At the GGA-PBEsol level, Pt₂NiPd₅Ge₄Si₄ (I4mm) shows a computed bandgap of 0.00 eV.
According to PBEsol+DMFT, LaNiO₆I (P312) has a computed bandgap of 3.42 eV.